Computed values

gas-phase dissociative ionization e⁻ + Ge(SiMe3)Cl3 → GeCl3⁺ + SiMe3 + 2 e⁻ | ωB97M-V//ωB97X-D3(BJ) (remark: not checked against measurements) | thermodynamic energy threshold E_thr at 0 K 11.94 eV
gas-phase dissociative electron attachment e⁻ + TiEtCl2 → TiEtCl + Cl⁻ | r2SCAN-D4//ωB97X-D3(BJ) (remark: not checked against measurements) | thermodynamic energy threshold E_thr at 0 K 1.37 eV
SiF₂⁻ + F dissociation channel of electron attachment to an isolated SiF₃ molecule | PBE0-D3(BJ)//ωB97X-D3(BJ) (remark: not checked against measurements) | thermodynamic energy threshold E_thr at 0 K 4.05 eV
loss of Cl⁻ from NiCl₂(AsH₃) on gas-phase electron attachment to leave neutral NiCl(AsH₃) | B2GP-PLYP-D3(BJ)//ωB97X-D3(BJ) (remark: not checked against measurements) | thermodynamic energy threshold E_thr at 0 K -1.13 eV
the gas-phase dissociative electron attachment e⁻ + AlH2I → AlH2 + I⁻ | ωB97M-V//ωB97X-D3(BJ) (remark: not checked against measurements) | thermodynamic energy threshold E_thr at 0 K 0.69 eV
electron-attachment-induced OH loss from gas-phase Pb(OH)₂ giving Pb(OH)⁻ | r2SCAN-D4//ωB97X-D3(BJ) (remark: not checked against measurements) | thermodynamic energy threshold E_thr at 0 K 2.48 eV
gas-phase ion-pair formation e⁻ + SiH(OEt) → Si(OEt)⁺ + H⁻ + e⁻ | PBE0-D3(BJ)//ωB97X-D3(BJ) (remark: not checked against measurements) | thermodynamic energy threshold E_thr at 0 K 8.66 eV
gas-phase DI channel e⁻ + RuCl₂Br₂ → 2e⁻ + RuClBr₂⁺ + Cl | B2GP-PLYP-D3(BJ)//ωB97X-D3(BJ) (remark: not checked against measurements; a ground state's spin is unsure) | thermodynamic energy threshold E_thr at 0 K 11.67 eV